DFT results

In experiments on BN (h-BN, P63/mmc), the thermal conductivity is 602 W/(m K) (in the basal plane, 298 K, trilayer, uncertainty 247). Calculations on hexagonal BN [P6<sub>3</sub>mc] (temperature: 300, grain: 20) with DFT (r2SCAN) yield a lattice thermal conductivity in its best direction at 300 K by the Boltzmann equation in r2SCAN of 133.71 W/(m K), a mean lattice thermal conductivity with one isotope of each element at 300 K by the Boltzmann equation in r2SCAN of 77.03 W/(m K), a share of the heat-carrying phonons' scattering that is by four-phonon collisions at 300 K by the Boltzmann equation in r2SCAN of 7.3 %, a free path beyond which half of the heat is carried at 300 K by the Boltzmann equation in r2SCAN of 309.7 nm, a lattice thermal conductivity along a at 300 K by the Boltzmann equation in r2SCAN of 41.98 W/(m K) and a lattice thermal conductivity along b at 300 K by the Boltzmann equation in r2SCAN of 41.98 W/(m K).
Calculations on YGeTe3 [Cmc21] (temperature: 300) with r²SCAN+rVV10 yield a lattice thermal conductivity in its best direction at 300 K by the Boltzmann equation in r2SCAN of 3.88 W/(m K), a mean lattice thermal conductivity with one isotope of each element at 300 K by the Boltzmann equation in r2SCAN of 2.91 W/(m K), a share of the heat-carrying phonons' scattering that is by four-phonon collisions at 300 K by the Boltzmann equation in r2SCAN of 8.4 %, a free path beyond which half of the heat is carried at 300 K by the Boltzmann equation in r2SCAN of 70.1 nm, a lattice thermal conductivity along a at 300 K by the Boltzmann equation in r2SCAN of 3.79 W/(m K) and a lattice thermal conductivity along b at 300 K by the Boltzmann equation in r2SCAN of 3.88 W/(m K).
With DFT (r2SCAN), we obtain for orthorhombic AlSbO<sub>4</sub> [Cmmm] (temperature: 300, grain: 20) a lattice thermal conductivity in its best direction at 300 K by the Boltzmann equation in r2SCAN of 58.00 W/(m K), a mean lattice thermal conductivity with one isotope of each element at 300 K by the Boltzmann equation in r2SCAN of 45.18 W/(m K), a share of the heat-carrying phonons' scattering that is by four-phonon collisions at 300 K by the Boltzmann equation in r2SCAN of 2.5 %, a free path beyond which half of the heat is carried at 300 K by the Boltzmann equation in r2SCAN of 72.8 nm, a lattice thermal conductivity along a at 300 K by the Boltzmann equation in r2SCAN of 47.59 W/(m K) and a lattice thermal conductivity along b at 300 K by the Boltzmann equation in r2SCAN of 28.54 W/(m K).
Calculations on rhombohedral Rh<sub>2</sub>O<sub>3</sub> [R-3c] (temperature: 300, grain: 20) with DFT (r2SCAN) yield a lattice thermal conductivity in its best direction at 300 K by the Boltzmann equation in r2SCAN of 67.17 W/(m K), a mean lattice thermal conductivity with one isotope of each element at 300 K by the Boltzmann equation in r2SCAN of 66.19 W/(m K), a share of the heat-carrying phonons' scattering that is by four-phonon collisions at 300 K by the Boltzmann equation in r2SCAN of 2.1 %, a free path beyond which half of the heat is carried at 300 K by the Boltzmann equation in r2SCAN of 167.9 nm, a lattice thermal conductivity along a at 300 K by the Boltzmann equation in r2SCAN of 65.63 W/(m K) and a lattice thermal conductivity along b at 300 K by the Boltzmann equation in r2SCAN of 65.63 W/(m K).